Computed values

Q: What does r2SCAN-D4//PBE0-D3(BJ) give for the gas-phase reaction InEt2(hmds) + H2O → InEt2(OH) + SiMe3(NHSiMe3) (hmds: bis(trimethylsilyl)amido) (remark: not checked against measurements; the saddle lies below the separated products; the reactants first form a complex; the barrier from the reactants' complex may be much higher)?
A: The one-step barrier height in enthalpy at 298 K with respect to the free reactants is -35.2 kJ mol⁻¹.

Q: What does LDA give for perovskite SrTiO3 with 1 Bi and 1 Na both substituting for Sr per 4 formula units (unstressed, most stable arrangement identified, Pm space group, pseudo-cubic notation with a ≤ b ≤ c) (remark: not checked against measurements; the cell is polar, so this may be a frozen ferroelectric's response; omits the quantum motion that keeps real SrTiO3 non-polar; includes local shifts around the defects)?
A: The ionic polarization calculated from formal charges is 31.9 μC cm⁻².

Q: What does HSE06 at r2SCAN's lattice give for Na on the Mg site paired with N on the O site in rocksalt magnesium monoxide (charge +3, C1 symmetry, local vibrational mode: the 2nd highest of 3, an asymmetric O-N-O stretch) (remark: its lab check passed, but had no case like this)?
A: The harmonic wavenumber ν̃ is 974 cm-1.

Task: estimate the transition-state theory on r2SCAN+rVV10 result for the reaction [C2H3O2]* + Ta(NMe2)5 → NMe2* + [C2H3O2]Ta(NMe2)4 (Ta(NMe2)5 = pentakis(dimethylamido)tantalum) at a full inhibitor layer of acetic acid (bound by AcOH + OH* → C2H3O2* + H2O; 3.4 per nm²), less one molecule per cell, on amorphous SiO2 surface bearing 4.1 OH groups per nm² (lateral cell area 1.45 nm², under 10 Pa of gas) (remark: not checked against measurements; an unconfirmed saddle; one patch of a glass that a learned potential made; the slab has a lower form; with estimated vibrations).
Answer: log10 of the forward prefactor in s⁻¹ at 250 °C, with the adsorbed state as the initial state 12.7 and log10 of the surface reaction rate constant relative to the adsorbed state, k in s⁻¹, T = 250 °C -0.7